Computed values

YMoN2 in P-1, no. 2, temperature: 300 / Boltzmann equation in r²SCAN / mean lattice thermal conductivity at 300 K by the Boltzmann equation in r2SCAN: 16.24 W/(m K) / lattice thermal conductivity in r2SCAN at 300 K in the worst direction: 11.71 W/(m K) / ratio of the lattice thermal conductivity in r2SCAN at 300 K in the best direction to that in the worst: 1.64 / mean width of the phonons, as a share of their frequency, in r2SCAN at 300 K: 0.6 % / share of the lattice thermal conductivity that is tunnelling between modes at 300 K by the Boltzmann equation in r2SCAN: 1.42 %
In3AlO6 in R3, temperature: 300 / Boltzmann equation in r²SCAN / mean lattice thermal conductivity at 300 K by the Boltzmann equation in r2SCAN: 10.37 W/(m K) / lattice thermal conductivity in its worst direction at 300 K by the Boltzmann equation in r2SCAN: 10.26 W/(m K) / ratio of the best direction's lattice thermal conductivity to the worst's at 300 K by the Boltzmann equation in r2SCAN: 1.02 / mean width of the phonons, as a share of their frequency, in r2SCAN at 300 K: 1.7 %
SrAlSiN3 in Cc, no. 9, temperature: 300 / Boltzmann equation in r²SCAN / mean lattice thermal conductivity at 300 K by the Boltzmann equation in r2SCAN: 18.39 W/(m K) / lattice thermal conductivity in its worst direction at 300 K by the Boltzmann equation in r2SCAN: 16.40 W/(m K) / ratio of the best direction's lattice thermal conductivity to the worst's at 300 K by the Boltzmann equation in r2SCAN: 1.28 / mean width of the phonons, as a share of their frequency, at 300 K by the Boltzmann equation in r2SCAN: 0.93 % / share of the lattice thermal conductivity that is tunnelling between modes at 300 K by the Boltzmann equation in r2SCAN: 1.68 %
chalcopyrite magnesium germanium phosphide / Boltzmann equation in r²SCAN / mean lattice thermal conductivity at 300 K by the Boltzmann equation in r2SCAN: 23.66 W/(m K) / lattice thermal conductivity in its worst direction at 300 K by the Boltzmann equation in r2SCAN: 22.57 W/(m K) / ratio of the best direction's lattice thermal conductivity to the worst's at 300 K by the Boltzmann equation in r2SCAN: 1.15 / mean width of the phonons, as a share of their frequency, at 300 K by the Boltzmann equation in r2SCAN: 0.67 % / share of the lattice thermal conductivity that is tunnelling between modes at 300 K by the Boltzmann equation in r2SCAN: 0.93 %
Zn2MoO4(SO3) in P21, no. 4, temperature: 300 / Boltzmann equation in r²SCAN / mean lattice thermal conductivity at 300 K by the Boltzmann equation in r2SCAN: 1.22 W/(m K) / lattice thermal conductivity in its worst direction at 300 K by the Boltzmann equation in r2SCAN: 1.14 W/(m K) / ratio of the best direction's lattice thermal conductivity to the worst's at 300 K by the Boltzmann equation in r2SCAN: 1.18 / mean width of the phonons, as a share of their frequency, at 300 K by the Boltzmann equation in r2SCAN: 5.31 % / share of the lattice thermal conductivity that is tunnelling between modes at 300 K by the Boltzmann equation in r2SCAN: 36.59 %
GaAlSb2 in I-42d, temperature: 300 / Boltzmann equation in r²SCAN / mean lattice thermal conductivity at 300 K by the Boltzmann equation in r2SCAN: 42.77 W/(m K) / lattice thermal conductivity in its worst direction at 300 K by the Boltzmann equation in r2SCAN: 40.56 W/(m K) / ratio of the best direction's lattice thermal conductivity to the worst's at 300 K by the Boltzmann equation in r2SCAN: 1.08 / mean width of the phonons, as a share of their frequency, at 300 K by the Boltzmann equation in r2SCAN: 0.42 % / share of the lattice thermal conductivity that is tunnelling between modes at 300 K by the Boltzmann equation in r2SCAN: 0.37 %
Mg3MnTe4 in P-3m1, no. 164, temperature: 300, grain: 50 / Boltzmann equation in r²SCAN (remark: without scattering by spins) / mean lattice thermal conductivity at 300 K by the Boltzmann equation in r2SCAN: 1.60 W/(m K) / lattice thermal conductivity in its worst direction at 300 K by the Boltzmann equation in r2SCAN: 1.40 W/(m K) / ratio of the best direction's lattice thermal conductivity to the worst's at 300 K by the Boltzmann equation in r2SCAN: 1.42 / mean lattice thermal conductivity in r2SCAN at 300 K in grains of 50 nm: 1.2 W/(m K)
AlSiP in R3m, no. 160 / Boltzmann equation in r²SCAN / mean lattice thermal conductivity at 300 K by the Boltzmann equation in r2SCAN: 82.89 W/(m K) / lattice thermal conductivity in its worst direction at 300 K by the Boltzmann equation in r2SCAN: 68.78 W/(m K) / ratio of the best direction's lattice thermal conductivity to the worst's at 300 K by the Boltzmann equation in r2SCAN: 1.31 / mean width of the phonons, as a share of their frequency, at 300 K by the Boltzmann equation in r2SCAN: 0.30 % / share of the lattice thermal conductivity that is tunnelling between modes at 300 K by the Boltzmann equation in r2SCAN: 0.12 %
perovskite gadolinium indate, temperature: 300 / Boltzmann equation in r²SCAN (remark: without scattering by spins) / mean lattice thermal conductivity at 300 K by the Boltzmann equation in r2SCAN: 1.75 W/(m K) / lattice thermal conductivity in its worst direction at 300 K by the Boltzmann equation in r2SCAN: 1.62 W/(m K) / ratio of the best direction's lattice thermal conductivity to the worst's at 300 K by the Boltzmann equation in r2SCAN: 1.17
Mg2SbN3 in C2/m, temperature: 300, grain: 20 / Boltzmann equation in r²SCAN / mean lattice thermal conductivity at 300 K by the Boltzmann equation in r2SCAN: 14.14 W/(m K) / lattice thermal conductivity in its worst direction at 300 K by the Boltzmann equation in r2SCAN: 12.87 W/(m K) / ratio of the best direction's lattice thermal conductivity to the worst's at 300 K by the Boltzmann equation in r2SCAN: 1.17 / mean width of the phonons, as a share of their frequency, at 300 K by the Boltzmann equation in r2SCAN: 1.44 % / mean lattice thermal conductivity in r2SCAN at 300 K in grains of 20 nm: 4.05 W/(m K)
Mg3HgTe4 in R3m, no. 160, temperature: 300 / Boltzmann equation in r²SCAN+rVV10 / mean lattice thermal conductivity at 300 K by the Boltzmann equation in r2SCAN: 2.30 W/(m K) / lattice thermal conductivity in its worst direction at 300 K by the Boltzmann equation in r2SCAN: 1.30 W/(m K) / ratio of the best direction's lattice thermal conductivity to the worst's at 300 K by the Boltzmann equation in r2SCAN: 2.15 / mean width of the phonons, as a share of their frequency, at 300 K by the Boltzmann equation in r2SCAN: 3.12 % / share of the lattice thermal conductivity that is tunnelling between modes at 300 K by the Boltzmann equation in r2SCAN: 4.52 %
Cd5SeS4 in I-4, no. 82, temperature: 300 / Boltzmann equation in r²SCAN+rVV10 / mean lattice thermal conductivity at 300 K by the Boltzmann equation in r2SCAN: 7.85 W/(m K) / lattice thermal conductivity in its worst direction at 300 K by the Boltzmann equation in r2SCAN: 6.85 W/(m K) / ratio of the best direction's lattice thermal conductivity to the worst's at 300 K by the Boltzmann equation in r2SCAN: 1.22 / mean width of the phonons, as a share of their frequency, at 300 K by the Boltzmann equation in r2SCAN: 1.43 % / share of the lattice thermal conductivity that is tunnelling between modes at 300 K by the Boltzmann equation in r2SCAN: 1.70 %